Computed values

Within DFT-r2SCAN, SnAu2Y [Fm-3m] is found to have an average Bader volume of Y of 14.6 Å3, an average Bader volume of Au of 24.8 Å3 and an average Bader volume of Sn of 21.5 Å3.
Within r2SCAN+rVV10, TiAgKBr6 [P-31c] is found to have an average Bader volume of K of 21.8 Å3, an average Bader volume of Ag of 20.2 Å3, an average Bader volume of Ti of 9.2 Å3 and an average Bader volume of Br of 38.1 Å3.
LiTlAgCl5 [C2/c] was studied in r2SCAN+rVV10, where its average Bader volume of Li equals 3.7 Å3, its average Bader volume of Tl equals 17.6 Å3, its average Bader volume of Ag equals 22.0 Å3 and its average Bader volume of Cl equals 30.2 Å3.
Fe2Ca11N10 [Cm] was studied in DFT-r2SCAN, where its average Bader volume of Ca equals 14.1 Å3, its average Bader volume of Fe equals 16.5 Å3 and its average Bader volume of N equals 21.3 Å3.
AuNa3Cl6 [P21/c] was studied in r2SCAN+rVV10, where its average Bader volume of Na equals 9.8 Å3, its average Bader volume of Au equals 19.3 Å3 and its average Bader volume of Cl equals 31.7 Å3.
C6H12N10O3 [P-1] was studied in r2SCAN+rVV10, where its average Bader volume of C equals 5.9 Å3, its average Bader volume of H equals 3.3 Å3, its average Bader volume of O equals 17.6 Å3 and its average Bader volume of N equals 14.9 Å3.
SnIn6Cl8 [R-3] was studied in r2SCAN+rVV10, where its average Bader volume of In equals 31.9 Å3, its average Bader volume of Sn equals 20.8 Å3 and its average Bader volume of Cl equals 30.8 Å3.
Within DFT-r2SCAN, Al2TaTi5 [Pbam] is found to have an average Bader volume of Ti of 13.6 Å3, an average Bader volume of Ta of 24.7 Å3 and an average Bader volume of Al of 20.1 Å3.
GaCo6Mn5 [Cmmm] was studied in DFT-r2SCAN, where its average Bader volume of Mn equals 10.4 Å3, its average Bader volume of Co equals 12.2 Å3 and its average Bader volume of Ga equals 11.8 Å3.
Co3As [Cmcm] was studied in DFT-r2SCAN, where its average Bader volume of Co equals 10.6 Å3 and its average Bader volume of As equals 16.2 Å3.
Within DFT-r2SCAN, FeTa8 [I4/mmm] is found to have an average Bader volume of Ta of 17.5 Å3 and an average Bader volume of Fe of 15.4 Å3.
RhNiK2F6 [I4/mmm] was studied in r2SCAN+U, where its average Bader volume of K equals 18.4 Å3, its average Bader volume of Ni equals 8.4 Å3, its average Bader volume of Rh equals 14.3 Å3 and its average Bader volume of F equals 13.4 Å3.